First-principles data

optB88-vdW//rev-vdW-DF2 gives the reaction chd* → cyclo[CH2CHCHCHCHCH]* + H* on Ru(0001) precovered with 3.1 Me-amd per nm² (1.59 nm² cell, Me-amd: N,N'-dimethylacetamidinate, chd: 1,3-cyclohexadiene) (remark: the same calculation in rev-vdW-DF2 missed its lab check on clean surfaces' barriers; it binds differently on the clean surface; the clean surface's cell may differ in width) an energy of the transition state less that on the clean surface, both relative to the gas of 2.62 eV.
HSE06 hybrid DFT predicts that interstitial Cr in HfZrO4 (space group P21) (an ordered alloy) (remark: a lower state may be missing; a further charge may be stable; this method missed its lab check) has a highest stable charge of 5 e and a lowest stable charge of -2 e.
r²SCAN+rVV10 predicts that the reaction W-O + H2S → W-SH + H-O of one molecule with one W-O bond in non-crystalline WO3 (for cleavage of one 1.94 Å bond selected for a low transition-state energy, where the attacked W has 5 O neighbors and the departing O has 2 W neighbors, with an W–O–W angle of 105°) (remark: this method missed its lab check on reaction energies; a learned potential made the glass; other bonds change too; its cells are open ones, with large voids; the search is unsure in glasses with a metal; the attacked bond doesn't fully break; counted from a lower form of the glass) has a free energy of reaction (each gas at 1 bar, 25 °C) of -0.15 eV, a free energy of reaction (each gas at 1 bar, 400 °C) of 0.45 eV and a free energy of reaction (each gas at 1 bar, 900 °C) of 1.21 eV.
r2SCAN meta-GGA gives the Ti atom at the coherent Ir/Ru interface with Ir(111) ∥ Ru(0001) (1 solute per 0.77 nm², 1:1 surface unit cell match, twist angle 0°, Ru strain 0.5% and 0.5%) (remark: not checked against measurements; an idealized interface, with no sites tried inside the Ru; the conductor would break within itself first) a free-surface segregation energy from a substitutional site in bulk Ir (negative if bound) (solute on the Ir fracture surface) of -0.48 eV.
r²SCAN-D4//ωB97X-D3(BJ) gives the gas-phase dissociative ionization e⁻ + Cu(acac)(NMe3) → Cu(acac)⁺ + NMe3 + 2 e⁻ (acac: acetylacetonato) (remark: not checked against measurements; the double hybrid and the other functionals disagree) a thermochemical threshold energy at 0 K of 8.70 eV.
DD-PBE0 on HSE06 geometries predicts that Ir_In in bixbyite In2O3 (space group Ia-3, no. 206) (charge +3, spin 3/2, on the In site with 6 O at a mean 2.18 Å, about S6 symmetry, nucleus: Ir with 6 O at 1.93 Å, part of the defect and with the most spin) has a net spin on the atom (in its Voronoi cell) of 1.632 electrons.
optB88-vdW//rev-vdW-DF2 gives the reaction Ir(cod)(Cp)* → Ir(Cp)* + cod* on Ir(211) precovered with 7.7 O per nm² (1.82 nm² cell, cod: 1,5-cyclooctadiene) (remark: the same calculation in rev-vdW-DF2 missed its lab check on clean surfaces' barriers) an activation barrier from the adsorbed reactant of 1.55 eV.
r²SCAN+rVV10//rev-vdW-DF2 predicts that the reaction ScCl3* + SiH3* → ScCl2* + SiH3Cl* on Sc/Si-terminated ScSi(010) (axes c < a < b) (remark: this method puts whole depositions too far uphill) has a reaction energy (each species adsorbed separately) of 2.17 eV.
ωB97M-V/SMD//B3LYP-D4 predicts that the ninth transition state in the aqueous oxidation of the Ge-Si bond of Ge(OH)3-SiH3 (a cluster model of SiGe) by peracetic acid with HF (3 further explicit waters, etchant at 1 mol/L, its parts already together, multistep oxidation; at this point: Ge-O forms, O-O breaks and 3 H transfers) has a Ge-Si Wiberg bond order (bond to the leaving group) of 0.12, an intrinsic atomic orbital charge on the central Ge of 1.01 e, an intrinsic atomic orbital charge on the leaving Si of 0.95 e and a Ge-O Wiberg bond order (forming bond) of 0.26.
optB88-vdW//rev-vdW-DF2 gives the reaction NH3* → NH2* + H* on Mo(321) precovered with 3.0 (CH3)3CN per nm² (1.67 nm² cell) (remark: not checked against measurements; the layer rearranges into a lower form than its reference; the layer has a lower arrangement that the search missed; the search may have missed a lower arrangement of the layer) a reaction energy (each species adsorbed separately) of -1.36 eV.
r²SCAN+rVV10 predicts that (001)-oriented o-ZrO2 (Pca2_1) between two shorted LaNiO3(001) electrodes terminated by NiO2 planes (thickness 8 cation planes, electrode cubic perovskite LaNiO3 matched to the film lattice, ideal abrupt monodomain model, polarization measured from the cubic fluorite reference) (remark: not checked against measurements; the electrode is strained by up to 5.7%; an electrode reconstructed; sensitive to spin; carriers spilled into the film in r2SCAN+rVV10, so barriers and fields reflect a pinned band edge, not the interface) has an out-of-plane electric field in the film (negative if it opposes the polarization) of -0.8 MV/cm.
PBEsol ΔSCF on r²SCAN+rVV10 geometries gives a C atom (in C2H6Al; bonded to 3 H and Al) of the adsorbed product of the step AlMe3 → AlMe2* + Me* on bare Cu(110) (coverage 0.93 per nm²) (remark: not checked against measurements; the product may have lower forms) a core-level C 1s binding-energy shift (relative to C bonded to 3 H and Al in gaseous AlMe3, after adding the adsorbate-free surface's work function) of -1.56 eV.
RPBE//r²SCAN+rVV10 gives the ligand transfer F* + Ti(NMe2)4 → NMe2* + TiF(NMe2)3, which hands NMe2 to a top Li atom (originally bonded to 5 F) on LiF(100) (1.18 nm² cell) (remark: not checked against measurements) an adsorption energy before reaction (negative if bound) of 0.80 eV, a reaction energy (from the separated reactants to the separated products) of 1.71 eV, a reaction energy (from the separated reactants to the adsorbed products, before desorption) of 3.33 eV and a desorption energy of the gaseous product of -1.62 eV.
r²SCAN+rVV10 predicts that an MFM capacitor at V = 0 (film: Pca21 Hf0.5Zr0.5O2 (001), both electrodes: TiN (111) with Ti termination) (8 cation planes thick, ordered alloy, rock-salt TiN strained to fit the film, abrupt single-domain model, polarization counted from cubic fluorite, with Y in place of all the outermost cations and 1/2 O removed for each outermost cation at its top interface, polarized away from the top interface, at the interface that the polarization points away from) (remark: not checked against measurements; the film became distorted at an interface; the film reconstructed here) has a distance from the film's outermost cations to the electrode's first plane of 2.96 Å, a buckling of the electrode's first plane of 0.10 Å, a Bader charge of the nearer half of the electrode of 2.51 e/nm², a mean Bader charge of the film's outermost O of -1.46 e and a greatest height of the film's O beyond its outermost cations of 1.69 Å.
DFT (PBEsol) predicts that the band of the Mo-O stretch of O bonded to Mo (one mode per cell) at the reacting site after the step MoO2Cl2 → MoO2Cl* + Cl* on bare (10-10) surface of wurtzite ZnO (cell area 1.3 nm²) (remark: not checked against measurements; the product may have lower forms) has an infrared intensity (per cell, field normal to the surface) of 51 km/mol.
ωB97M-V/SMD//B3LYP-D4 predicts that the aqueous cleavage of the Si-O bond of SiH2(GeH3)-OH (a cluster model of SiGe) by HF2⁻ (3 further explicit waters, etchant at 1 mol/L, associative path) (remark: this method missed its lab check; no saddle was found, so a constrained structure stands in for it) has a Gibbs energy of the first transition state relative to the separated reactants (Si-F forms, 25 °C) of 52.1 kJ/mol and a Gibbs energy of the third transition state relative to the separated reactants (Si-O breaks, 25 °C) of 30.4 kJ/mol.
DD-PBE0 gives one Cl atom replacing one O atom in amorphous In-Ga-Zn oxide (In:Ga:Zn atomic ratio 2:3:1) (threefold O site in the pristine host, with Ga at 1.83 Å and In at 2.01 and 2.33 Å) (remark: a learned potential made the glass; not checked against measurements; one site in one model) a Fermi level, counted upwards from the conduction band minimum, at which the ion takes two electrons and parts into a neutral O vacancy and a distant ion (charge +1) of -0.77 eV.
ωB97M-V/C-PCM//B3LYP-D4 gives NH3-assisted aqueous H2O2 oxidation of Si-H in the Si(SiH3)F2-H model cluster of silicon (multi-step oxidation pathway, 3 extra explicit waters, 1 mol L⁻¹ pre-associated etchant) (remark: this method missed its lab check; probably too high, as this functional overestimates saddles with a long O-O bond) a Gibbs energy of the second transition state relative to the separated reactants (H-O forms, Si-H breaks, O-O breaks and H transfer, 25 °C) of 62.7 kJ/mol.
HSE06 hybrid DFT gives the Hf_Al–Zn_Al pair in AlN (lowest-energy structure taken separately for each charge) (remark: its two charges lie on unlike sites or axes; not checked against measurements) a transition level above valence band (0/-1) of 5.37 eV, a pressure coefficient of the transition level's height above the valence band (0/-1) of 11 meV/GPa and a pressure coefficient of the transition level's depth below the conduction band (0/-1) of 33 meV/GPa.
r2SCAN meta-GGA gives an As dangling bond (backed by one Al, one Ga and one In) with added NH2 near the interface of Al2O3 on As-terminated In0.5Ga0.5As(001) (in the In0.5Ga0.5As, 1.1 Å away from interface 1 with Al2O3, top (001) face, arsenic termination) (remark: one site in one model; the passivant also bonds to other atoms; this method missed its lab check) a N-H bond length (charge state 0) of 1.021 Å, a harmonic N-H stretch wavenumber (charge state 0) of 3390 cm-1, an anharmonic N-H stretch wavenumber (charge state 0) of 3212 cm-1, a harmonic N-D stretch wavenumber (charge state 0) of 2477 cm-1 and an anharmonic N-D stretch wavenumber (charge state 0) of 2382 cm-1.
PBEsol ΔSCF on r²SCAN geometries gives the Al_B–B_N pair in h-BN (at the measured lattice, charge +2, atom: Al with 3 N at 2.00 to 2.24 Å and 4 B at 2.11 to 2.53 Å, part of the defect) (remark: such values missed their lab check, which had only other elements) a core-level Al 2p binding-energy shift (relative to Al on B's site at charge 0) of 3.14 eV.
r²SCAN+rVV10 predicts that the band of the antisymmetric C-H stretch of CH3 bonded to Si (4 modes per cell) at the reacting site before the step O-H* + O-SiMe2(NMe2)* → (O)2SiMe2* + HNMe2 (earlier: SiMe2(NMe2)2 binds at O-H and loses NMe2 as HNMe2) on hydroxylated α-Al2O3(0001), with 15.3 bridging OH per nm² (1.4 nm² cell) (remark: such values missed their lab check in r2SCAN+rVV10) has a harmonic wavenumber (intensity-weighted mean) of 3083 cm-1, an anharmonic wavenumber (Morse estimate) of 2955 cm-1 and a harmonic wavenumber with D in place of H of 2280 cm-1.
rev-vdW-DF2 gives CH3CH(CH2)CH3* → CH3C(CH2)CH3* + H* on θ-CuAl2(101) (Al/Cu-terminated) (remark: this method missed its lab check) an activation barrier from the adsorbed reactant of 1.03 eV.
r²SCAN-D4//ωB97X-D3(BJ) predicts that the gas-phase reaction NbF3I2 + HI → NbF2I3 + HF (remark: the same calculation in ωB97M-V missed its lab check on transition metals' reaction enthalpies) has a reaction enthalpy at 298 K of 33.8 kJ/mol.
DFT (PBEsol) gives the band of the wag of CH2 bonded to C and N (mixed with the umbrella of CH3 bonded to C; 4 modes per cell) at the reacting site after the step O-H* + Hf(NEt2)4 → O-Hf(NEt2)3* + HNEt2 on (101)-oriented alpha-cristobalite SiO2 with 4.9 Q3 Si-OH surface sites per nm² (cell area 1.6 nm²) (remark: not checked against measurements; the product may have lower forms; rough, from few k-points) an infrared intensity (per cell, summed over both in-plane directions) of 130 km/mol.
r²SCAN+rVV10 gives a 3-atom Sn cluster on Si(100)-(2×1):H with one H on each dimer atom (lowest-energy 2D structure, lying flat) a shortest Sn-Sn distance within the cluster of 2.82 Å, a shortest distance to a surface H atom of 2.94 Å, a net Bader charge on the cluster of 0.08 e, a net Hirshfeld spin moment on the cluster of 2.0 μB and an adhesion energy against the free cluster frozen in this shape (positive if bound) of 0.33 eV.
HSE06 on r²SCAN geometries predicts that an O atom (bonded to 2 Ga and 1 Zn; 3.78 Å from the defect) at an O vacancy (charge 0; the missing O was bonded to 2 Ga and 1 Zn; nearest metals Ga at 1.3 Å, Zn at 1.8 Å, Ga at 2.4 Å, Ga at 2.9 Å and Zn at 3.5 Å) in Ga-Zn-O in the amorphous phase (Ga:Zn at. ratio 5:1) (remark: such values missed their lab check; a learned potential made the glass) has a quadrupole coupling C_Q of ¹⁷O of 5.43 MHz.
r²SCAN on r²SCAN+rVV10 geometries gives the adsorbed product of the step ZnEt* → Zn* + Et* (earlier: ZnEt2 dissociates at its bond to Et) on bare Ge(100), with buckled dimers (p(2×2)) (coverage 0.78 per nm²) (remark: the product may have lower forms) a shift of the vacuum level by the adsorbate (relative to the adsorbate-free surface) of -0.52 eV.
HSE06 hybrid DFT predicts that an N vacancy with added 2 F near the interface of Si3N4 on the polar faces of Al0.25Ga0.75N (1.2 Å into the amorphous Si3N4 from interface 1, the metal face, (0001), of Al0.25Ga0.75N against Si3N4) (remark: one site in one model) has a net spin moment (charge state +1) of 0.00 μB.
r²SCAN ΔSCF on r²SCAN+rVV10 geometries gives a surface W atom (bonded to 10 W, and to N and Sn of the adsorbate; 0.2 Å above the adsorbate-free surface's top heavy atom; one of 2 alike) beside intact adsorbed Sn(NMe2)4 on clean W(110) surface (adsorbate coverage of 0.88 per nm²) (remark: its lab check passed, but had no case like this; at best metastable, as a reacted form is lower) a core-level W 4f7/2 binding energy (from the Fermi level, calibrated to one measured line) of 31.35 eV, a core-level W 4f7/2 binding-energy shift (relative to the substrate's own line) of -0.04 eV, an initial-state part of the W 4f7/2 shift (relative to the substrate's own line) of 0.12 eV and a final-state (screening) part of the W 4f7/2 shift (relative to the substrate's own line) of -0.16 eV.
ωB97X-D3(BJ) gives the transition state of the gas-phase ligand metathesis of ReF6 with SiH2Cl2 yielding ReHF5 and SiHCl2F (S = 1/2 pathway) a magnitude of the imaginary frequency of 118 cm-1, a Re-Si distance (additional bond between the two reactants) of 3.07 Å, a Re-Si Mayer bond order (additional bond between the two reactants) of 0.17, a total Hirshfeld charge on the first reactant's atoms of -0.13 e and a net spin population on the first reactant's atoms of 1.00.
optB88-vdW//rev-vdW-DF2 predicts that the reaction ZrBr4* + SiCl3* → ZrBr3* + SiBrCl3* on Si-terminated ZrSi2(021) (axes c < a < b) (remark: the same calculation in rev-vdW-DF2 missed its lab check; close to its periodic image, so may depend on the cell's size; only an estimate, as no saddle converged; further bonds break past the saddle) has an activation barrier from the separately adsorbed reactants of 1.31 eV.